According to AMSET without the carriers' screening of phonons (r²SCAN's bands fitted to HSE06's, with spin-orbit coupling), MgCd₂Te₃ (#9) has a Seebeck coefficient calculated with AMSET at 900 K and an electron concentration of 10¹⁹ cm⁻³ of -200 uV/K, an intrinsic electron–polar-phonon scattering rate at 900 K of 118.5 per ps and a ratio of POP to total scattering rate for electrons in the pristine crystal at T = 900 K of 94 %.
At the AMSET without the carriers' screening of phonons (r²SCAN's bands fitted to HSE06's, with spin-orbit coupling) level, MgSnAsP (#24) shows a Seebeck coefficient calculated with AMSET at 900 K and an electron concentration of 10¹⁹ cm⁻³ of -233 uV/K, an intrinsic electron–polar-phonon scattering rate at 900 K of 50.6 per ps, a ratio of POP to total scattering rate for electrons in the pristine crystal at T = 900 K of 93 % and a σ (AMSET, ne = 10¹⁹ cm⁻³, T = 900 K) of 166 S/cm.
According to AMSET without the carriers' screening of phonons (r²SCAN's bands fitted to HSE06's, with spin-orbit coupling), GaAlSb₂ (#160) has a Seebeck coefficient calculated with AMSET at 900 K and an electron concentration of 10¹⁹ cm⁻³ of -243 uV/K and an intrinsic electron–polar-phonon scattering rate at 900 K of 14.1 per ps.
At the AMSET without the carriers' screening of phonons (r²SCAN's bands fitted to HSE06's, with spin-orbit coupling) level, Si2BP (I-42d) (temperature: 900, bands: hse06, carriers: electrons, doping: 19) shows a Seebeck coefficient calculated with AMSET at 900 K and an electron concentration of 10¹⁹ cm⁻³ of -414 uV/K, an AMSET-calculated power factor (PF) at 900 K, maximised over electron concentration of 59.9 μW/(cm K²), an AMSET-calculated best-axis power factor (PF) at 900 K, maximized over electron concentration of 75.7 μW/(cm K²), an AMSET peak σS² along the most favourable axis divided by σS² along the least favourable axis at equal n-type doping and 900 K of 2.7 and a zT_max (n-type, 900 K, assumed κ_lat) of 2.11.
According to AMSET without the carriers' screening of phonons (r²SCAN's bands fitted to HSE06's, with spin-orbit coupling), Mg₅Te₄S (#82) (temperature: 900, bands: hse06, carriers: electrons, doping: 19) has a Seebeck coefficient calculated with AMSET at 900 K and an electron concentration of 10¹⁹ cm⁻³ of -291 uV/K, an AMSET-calculated power factor (PF) at 900 K, maximised over electron concentration of 8.6 μW/(cm K²), an AMSET-calculated best-axis power factor (PF) at 900 K, maximized over electron concentration of 9.5 μW/(cm K²), an AMSET peak σS² along the most favourable axis divided by σS² along the least favourable axis at equal n-type doping and 900 K of 1.2 and a zT_max (n-type, 900 K, assumed κ_lat) of 0.46.
At the AMSET without the carriers' screening of phonons (r²SCAN's bands fitted to HSE06's, with spin-orbit coupling) level, beta-As2Te3 (R-3m) shows a Seebeck coefficient calculated with AMSET at 900 K and an electron concentration of 10¹⁹ cm⁻³ of -286 uV/K and an intrinsic electron–polar-phonon scattering rate at 900 K of 68.2 per ps.
According to AMSET without the carriers' screening of phonons (r²SCAN's bands fitted to HSE06's, with spin-orbit coupling), HgZn₂Te₃ (#9) has a Seebeck coefficient calculated with AMSET at 900 K and an electron concentration of 10¹⁹ cm⁻³ of -155 uV/K and an intrinsic electron–polar-phonon scattering rate at 900 K of 81.5 per ps.
At the AMSET without the carriers' screening of phonons (r²SCAN's bands fitted to HSE06's, with spin-orbit coupling) level, ZrSnO₄ (#13) (temperature: 900, bands: hse06, carriers: electrons, doping: 19) shows a Seebeck coefficient calculated with AMSET at 900 K and an electron concentration of 10¹⁹ cm⁻³ of -479 uV/K, an AMSET-calculated power factor (PF) at 900 K, maximised over electron concentration of 6.2 μW/(cm K²), an AMSET-calculated best-axis power factor (PF) at 900 K, maximized over electron concentration of 9.6 μW/(cm K²), an AMSET peak σS² along the most favourable axis divided by σS² along the least favourable axis at equal n-type doping and 900 K of 3.5 and a zT_max (n-type, 900 K, assumed κ_lat) of 0.39.
According to AMSET without the carriers' screening of phonons (r²SCAN's bands fitted to HSE06's, with spin-orbit coupling), NaInCl₃ (#4) (temperature: 900, bands: hse06, carriers: electrons, doping: 19) has a Seebeck coefficient calculated with AMSET at 900 K and an electron concentration of 10¹⁹ cm⁻³ of -452 uV/K, an AMSET-calculated power factor (PF) at 900 K, maximised over electron concentration of 0.4 μW/(cm K²), an AMSET-calculated best-axis power factor (PF) at 900 K, maximized over electron concentration of 0.5 μW/(cm K²), an AMSET peak σS² along the most favourable axis divided by σS² along the least favourable axis at equal n-type doping and 900 K of 2.1 and a zT_max (n-type, 900 K, assumed κ_lat) of 0.04.
At the AMSET without the carriers' screening of phonons (r²SCAN's bands fitted to HSE06's, with spin-orbit coupling) level, ScVO₂(SeO₃)₂ (#14) shows a Seebeck coefficient calculated with AMSET at 900 K and an electron concentration of 10¹⁹ cm⁻³ of -582 uV/K, an intrinsic electron–polar-phonon scattering rate at 900 K of 414.4 per ps and a ratio of POP to total scattering rate for electrons in the pristine crystal at T = 900 K of 60 %.
According to AMSET without the carriers' screening of phonons (r²SCAN's bands fitted to HSE06's, with spin-orbit coupling), MgZnO₂ (#33) (temperature: 900, bands: hse06, carriers: electrons, doping: 19) has a Seebeck coefficient calculated with AMSET at 900 K and an electron concentration of 10¹⁹ cm⁻³ of -280 uV/K, an AMSET-calculated power factor (PF) at 900 K, maximised over electron concentration of 2.7 μW/(cm K²), an AMSET-calculated best-axis power factor (PF) at 900 K, maximized over electron concentration of 2.7 μW/(cm K²), an AMSET peak σS² along the most favourable axis divided by σS² along the least favourable axis at equal n-type doping and 900 K of 1.0 and a zT_max (n-type, 900 K, assumed κ_lat) of 0.20.
At the AMSET without the carriers' screening of phonons (r²SCAN's bands fitted to HSE06's, with spin-orbit coupling) level, 1T-tin diselenide (#164) shows a Seebeck coefficient calculated with AMSET at 900 K and an electron concentration of 10¹⁹ cm⁻³ of -432 uV/K, an intrinsic electron–polar-phonon scattering rate at 900 K of 161.5 per ps, a ratio of POP to total scattering rate for electrons in the pristine crystal at T = 900 K of 83 % and a σ (AMSET, ne = 10¹⁹ cm⁻³, T = 900 K) of 41 S/cm.
At the AMSET without the carriers' screening of phonons (r²SCAN's bands fitted to HSE06's, with spin-orbit coupling) level, As2Te2Se (R-3m) shows a Seebeck coefficient calculated with AMSET at 900 K and an electron concentration of 10¹⁹ cm⁻³ of -340 uV/K and an intrinsic electron–polar-phonon scattering rate at 900 K of 91.3 per ps.
According to AMSET without the carriers' screening of phonons (r²SCAN's bands fitted to HSE06's, with spin-orbit coupling), CuZn₂InSe₄ (#121) has a Seebeck coefficient calculated with AMSET at 900 K and an electron concentration of 10¹⁹ cm⁻³ of -188 uV/K, an intrinsic electron–polar-phonon scattering rate at 900 K of 76.9 per ps and a ratio of POP to total scattering rate for electrons in the pristine crystal at T = 900 K of 94 %.
According to AMSET without the carriers' screening of phonons (r²SCAN's bands fitted to HSE06's, with spin-orbit coupling), zinc-blende aluminum antimonide has a Seebeck coefficient calculated with AMSET at 900 K and an electron concentration of 10¹⁹ cm⁻³ of -476 uV/K, an intrinsic electron–polar-phonon scattering rate at 900 K of 36.6 per ps, a ratio of POP to total scattering rate for electrons in the pristine crystal at T = 900 K of 59 % and a σ (AMSET, ne = 10¹⁹ cm⁻³, T = 900 K) of 88 S/cm.
At the AMSET without the carriers' screening of phonons (r²SCAN's bands fitted to HSE06's, with spin-orbit coupling) level, CdZn4Se5 (I-4) (temperature: 900, bands: hse06, carriers: electrons, doping: 19) shows a Seebeck coefficient calculated with AMSET at 900 K and an electron concentration of 10¹⁹ cm⁻³ of -195 uV/K.